Calculations on the CaYSe2F (100) surface (space group No. 129) (slab thickness = 4.0 Å) with BEEF-vdW yield an ionization potential of 5.46 eV.
With r2SCAN, we obtain for copper at the cobalt position (site 3 of 5) in Co5Pd3 (space group No. 160) (20% Cu doping) a density of states within about 0.4 eV of the Fermi level of 0.840 states/eV per atom, a spin polarisation near the Fermi level of -64.73 %, a net spin moment of the cell of 8.5 μB and a largest spin moment on one atom of 2.116 μB.
With r2SCAN, we obtain for the (010) surface of Cd5S3Se2 (space group Cm) (4.2 Å film) an ionization potential of 6.12 eV.
With r2SCAN, we obtain for the Cs2MnBr6 (111) surface (space group No. 225) (slab thickness = 12.2 Å) an ionization potential of 6.25 eV.
Calculations on a sheet of AlB2N3 (space group P63/mcm) (3 layers) with HSE06 yield an ionization potential of 6.06 eV.
With EAM (force field), we obtain for the (001) surface of Pt5PdCu6 (space group P2/m) (13.0 Å film) a surface energy of 2.37 J/m2.
With PBEsol, we obtain for Ca6SiGeO2 (space group Fm-3m) a shear modulus (Hill average) of 53.61 GPa, a Young's modulus (Hill average) of 125.9 GPa, a highest zone-centre vibration of the computed cell of 392.2 cm⁻¹, a Poisson's ratio (Hill average) of 0.174, a longitudinal speed of sound in a polycrystal of 6.682 km/s and a transverse speed of sound in a polycrystal of 4.198 km/s.
With SOGGA11, we obtain for Mn substituting for Ti in Ti4As3 (space group I-43d) (1 in 16) a density of states within about 0.4 eV of the Fermi level of 0.872 states/eV per atom, a spin polarisation near the Fermi level of -1.91 %, a net spin moment of the cell of 3.478 μB and a largest spin moment on one atom of 3.169 μB.
Calculations on the IrCo4 (110) surface (space group No. 87) (slab thickness = 7.9 Å) with PBEsol+SOC yield a density of states within about 0.2 eV of the Fermi level of 1.591 states/eV per atom, a largest spin moment on one atom of 1.919 μB and a largest orbital moment on one atom, in size of 0.124 μB.
Calculations on the Cu2GeSSe2 (100) surface (space group No. 36) (slab thickness = 11.5 Å) with HSE06 yield an electron affinity of 3.99 eV.
With r²SCAN+D4, we obtain for a 2D form of ordered In0.5Ga0.5Se (space group No. 51) (2-layer) an electron affinity of 4.15 eV.
With HSE06, we obtain for oxygen at the nitrogen position in Ti4InGeN2 (space group No. 187) (1 of 8 replaced) a density of states within about 0.4 eV of the Fermi level of 0.445 states/eV per atom.
Calculations on Ni4CuRhAl8 (space group No. 65) with BEEF-vdW (remark: doubtful: it includes the strain energy of another functional's geometry) yield an energy of mixing from Ni2CuAl4 and Ni2RhAl4 in the I4/mmm structure of 13.26 meV/atom.
Calculations on the (110) surface of Cs2Al2P2S (space group C2/m) (11.2 Å film) with HSE06 yield a surface energy of 0.33 J/m2.
Calculations on ZrCu2Si2 (space group No. 139) with r2SCAN yield a volume of 14.3 Å³/atom.
Calculations on ZrTaSi (space group P4/nmm) with PET-MAD-S 1.6 (machine-learned potential) yield an elastic constant C11 of 162.7 GPa, an elastic constant C12 of 182.1 GPa, an elastic constant C13 of 64.29 GPa, an elastic constant C33 of 307.2 GPa and an elastic constant C44 of 79.50 GPa.
With HSE06, we obtain for tungsten at the hafnium position in Hf4Co7Ge6 (space group No. 229) (1 of 8 replaced) (remark: doubtful: the cell isn't fully relaxed) a density of states within about 0.4 eV of the Fermi level of 0.229 states/eV per atom, a spin polarisation near the Fermi level of 31.95 %, a net spin moment of the cell of 20.01 μB and a largest spin moment on one atom of 1.786 μB.
Calculations on NiCo2S4 (space group No. 227) with r2SCAN yield a density of states within about 0.4 eV of the Fermi level of 0.542 states/eV per atom.
With PBEsol, we obtain for aluminum at the tin position in Mg3CdSn2O8 (space group No. 12) (1 of 4 replaced) a net spin moment of the cell of 0.963 μB and a largest spin moment on one atom of 0.182 μB.
Calculations on Ca3Co4Si4 (space group I-42m) with r2SCAN yield a lattice constant a of 7.084 Å and a lattice constant c of 7.085 Å.
Calculations on indium at the calcium position in CaSO4 (space group No. 88) (1 of 8 replaced) with r2SCAN yield a lattice constant a of 4.860 Å, a lattice constant c of 11.68 Å, a mean distance from the doped site to its 8 nearest neighbours of 2.530 Å and a change in volume per atom of 0.889 %.
With rVV10, we obtain for Hf4S3Se4Te (space group P3m1) a formation energy of -1.36 eV/atom.
With PET-MAD-S 1.6 (machine-learned potential), we obtain for SrCuAs (space group No. 187) a shear modulus (Hill average) of 39.19 GPa, a Young's modulus (Hill average) of 96.05 GPa, an elastic constant C11 of 131.0 GPa, an elastic constant C12 of 32.85 GPa, an elastic constant C13 of 27.08 GPa and an elastic constant C33 of 95.40 GPa.
Calculations on Si substituting for Ge in Ti3Ir2Ge3 (space group P-62m) (1 in 9) with r2SCAN yield a lattice constant a of 7.066 Å, a lattice constant c of 2.917 Å, a mean distance from the doped site to its 10 nearest neighbours of 2.727 Å and a change in volume per atom of -0.392 %.
Calculations on Al (space group P4132) with LDA (remark: doubtful) yield a density of states within about 0.4 eV of the Fermi level of 0.390 states/eV per atom.
With PBEsol+DMFT, we obtain for C1b MnRhSb a largest lasting moment of a d shell in the paramagnet of 3.695 μB and a largest instantaneous moment of a d shell of 3.836 μB.
With HSE06, we obtain for inverse perovskite Ba3PbO (space group No. 221) a theoretical band gap of 0.00 eV.
Calculations on Na2UTeO7 (space group No. 40) with DD-RSH-CAM yield a theoretical widest gap near the Fermi level of 5.832 eV and a theoretical gap between filled and empty levels of 5.832 eV.
Calculations on PtCu5Zn6 (space group No. 71) with r2SCAN (remark: doubtful: it relaxed to a cell whose proportions differ from the given one's by over 8%) yield a formation energy of -0.19 eV/atom.
Calculations on MnIrCoPb (space group Imm2) with MACE-MPA-0 (machine-learned potential) yield a volume of 15.7 Å³/atom.
With HISS, we obtain for the MnSe (11-20) surface (space group No. 194) (slab thickness = 3.8 Å) (remark: not the ground state) a magnetic moment of 2.50 μB/atom.
With HSE06, we obtain for indium at the aluminum position in Mg4Pt5Al (space group No. 123) (1 of 4 replaced) a density of states within about 0.4 eV of the Fermi level of 0.202 states/eV per atom.